Calculations on MgCdCu2O4 (P4mm) (at 2.5 GPa) with r²SCAN+rVV10 yield a density of states within about 0.2 eV of the Fermi energy of 0.233 states/eV per atom.

With DFT (PBE), we obtain for CuCaO₂ (#123) an elastic constant C13 of 26.95 GPa, an elastic constant C33 of 181.5 GPa, an elastic constant C44 of 36.47 GPa, an isotropic Poisson ratio (VRH) of 0.269, a polycrystalline longitudinal sound velocity of 6.704 km s⁻¹ and a polycrystalline shear wave velocity of 3.770 km s⁻¹.

With vdW-DF2, we obtain for Sn₂NiAg₅ (#25) a mean atomic volume of 21.1 Å^3/atom.

Calculations on WTa₂ZrN₄ (#65) (external pressure of 3 GPa) with DFT (PBE) yield a computed energy band gap of 0.00 eV.

With DFT (PBE), we obtain for Hf₂CSi (#166) a mean atomic volume of 15.6 Å^3/atom.

In the lab, unstrained GaP (F-43m) shows a shear modulus of 56.5 GPa and a Young's modulus of 142 GPa. Calculations on gallium phosphide (#186) (at the lattice parameters of InP) with GFN1-xTB (tight binding) yield a Hill-averaged shear modulus GH of 28.49 GPa, an E_Hill of 64.56 GPa, an elastic constant C11 of 71.15 GPa, an elastic constant C12 of 11.96 GPa, an elastic constant C13 of 7.18 GPa and an elastic constant C33 of 69.23 GPa.

With DFT (r2SCAN), we obtain for Hg2Cd2SeTe3 (Pmmm) (on the lattice of Pb2Cd2SeTe3) a mean NN distance of 3.059 Å and an average Hg-site bond length (6 nearest neighbors) of 3.115 Å.

With r²SCAN+D3(BJ), we obtain for NbW₃S₇Se (#156) ((0001) biaxial strain, ε = +2%) a mean atomic volume of 19.2 Å^3/atom.